According to WC, BeHg3S4 (I-42m) has a hole effective mass mh* harmonically averaged over directions of 0.140 m_e.
According to DFT (PBEsol), SrCaAuP (F-43m) has a hole effective mass mh* harmonically averaged over directions of 0.130 m_e, a G_Hill of 28.81 GPa, a Young's modulus (Voigt–Reuss–Hill average) of 73.66 GPa, an elastic stiffness c11 of 118.5 GPa and an elastic stiffness c12 of 23.78 GPa.
At the r2SCAN meta-GGA level, Br4 Ga2 Hg1 Pb1 (#12) shows a hole effective mass mh* harmonically averaged over directions of 0.512 m_e.
At the r2SCAN meta-GGA level, Al4 As4 Bi1 Ga1 (#119) shows a hole effective mass mh* harmonically averaged over directions of 0.332 m_e.
According to r2SCAN meta-GGA, SrAg2S2 (I41/amd) has a hole effective mass mh* harmonically averaged over directions of 0.512 m_e.
At the DFT (PBEsol) level, Li1 Nb1 O6 Sc2 (#146) (remark: doubtful) shows a hole effective mass mh* harmonically averaged over directions of 3.530 m_e.
At the DFT (PBEsol) level, K1 La1 O6 Zr2 (#44) (remark: doubtful) shows a hole effective mass mh* harmonically averaged over directions of 5.220 m_e.
At the v2-sregTM level, Mn1 Se4 Zn3 (#215) shows a hole effective mass mh* harmonically averaged over directions of 0.476 m_e and a largest atomic spin magnetic moment of 4.085 μB.
At the r2SCAN meta-GGA level, Ga1 O4 Ta1 (#216) (remark: doubtful) shows a hole effective mass mh* harmonically averaged over directions of 3.526 m_e.
At the optPBE-vdW level, Al1 Ba2 Nb1 O6 (#225) (remark: doubtful) shows a hole effective mass mh* harmonically averaged over directions of 1.262 m_e.
At the r2SCAN meta-GGA level, Hg1 In2 Se2 Te2 (#3) shows a hole effective mass mh* harmonically averaged over directions of 0.237 m_e, a largest normal-mode wavenumber at the simulation cell's Brillouin-zone center of 201.3 1/cm and a ΔH_mix relative to HgIn2Se4 (P-42m) and HgIn2Te4 (P-42m) of 7.176 meV atom⁻¹.
According to DFT (PBEsol), Hf1 S4 Si1 (#141) has a hole effective mass mh* harmonically averaged over directions of 0.951 m_e, a G_Hill of 45.41 GPa, a Young's modulus (Voigt–Reuss–Hill average) of 117.3 GPa, an elastic stiffness c11 of 158.8 GPa and an elastic stiffness c12 of 31.50 GPa.
At the MS-B86bl level, InSbO3 (R3m) (remark: doubtful) shows a hole effective mass mh* harmonically averaged over directions of 2.028 m_e.
According to DFT-LDA, Cd3 Hg1 Mg2 Se6 (#156) has a hole effective mass mh* harmonically averaged over directions of 0.138 m_e.
At the DFT (PBEsol) level, Cl5 Ga1 Na4 (#12) shows a hole effective mass mh* harmonically averaged over directions of 2.104 m_e, a G_Hill of 13.12 GPa, a Young's modulus (Voigt–Reuss–Hill average) of 33.64 GPa, a largest normal-mode wavenumber at the simulation cell's Brillouin-zone center of 199.1 1/cm, a VRH Poisson's ratio of 0.282 and a longitudinal wave speed cL in a polycrystal of 4.193 km s⁻¹.
At the DFT-LDA level, Ba1 Bi1 Br1 Mg1 (#166) shows a hole effective mass mh* harmonically averaged over directions of 0.288 m_e.
According to DFT-LDA, Cd2 Mg2 Se5 Zn1 (#160) has a hole effective mass mh* harmonically averaged over directions of 0.321 m_e.
At the SOGGA level, Mg2Sn2P3As (C2) shows a hole effective mass mh* harmonically averaged over directions of 0.231 m_e, a G_Hill of 23.86 GPa, a Young's modulus (Voigt–Reuss–Hill average) of 63.13 GPa, a VRH Poisson's ratio of 0.323 and a longitudinal wave speed cL in a polycrystal of 4.944 km s⁻¹.
According to r2SCAN meta-GGA, Ac1 Rb2 Te4 Y1 (#10) has a hole effective mass mh* harmonically averaged over directions of 0.446 m_e.
According to DFT (PBEsol), Bi1 Rb1 S1 Te1 (#160) (remark: doubtful) has a hole effective mass mh* harmonically averaged over directions of 0.840 m_e.
According to PBEsol+D3(BJ), Au1 O4 Sb1 (#15) (remark: doubtful) has a hole effective mass mh* harmonically averaged over directions of 4.133 m_e.
At the mTASK level, Cl1 Cs2 H1 O1 (#11) (remark: doubtful) shows a hole effective mass mh* harmonically averaged over directions of 5.775 m_e.
At the DFT (PBEsol) level, Br2 K1 Li4 N1 (#166) shows a hole effective mass mh* harmonically averaged over directions of 1.021 m_e, a G_Hill of 17.16 GPa, a Young's modulus (Voigt–Reuss–Hill average) of 43.40 GPa, an elastic stiffness c11 of 49.78 GPa and an elastic stiffness c12 of 23.21 GPa.
At the WC level, As1 Cd1 Ga1 S1 (#160) shows a hole effective mass mh* harmonically averaged over directions of 0.079 m_e.